{"formula": "formation of CH2* and N* from CH2N* on the Mo/N-terminated β-Mo2N(001) slab", "xc": "rev-vdW-DF2", "remark": "this method missed its lab check", "E_TS − E_IS, with the adsorbed reactant as initial state [eV]": 1.27}
{"formula": "the reaction HN(CH3)2* → N(CH3)2* + H* on Al/Ir-terminated IrAl(110)", "xc": "RPBE//rev-vdW-DF2", "remark": "not checked against measurements", "energy change of the surface reaction, each species adsorbed on its own [eV]": 0.34}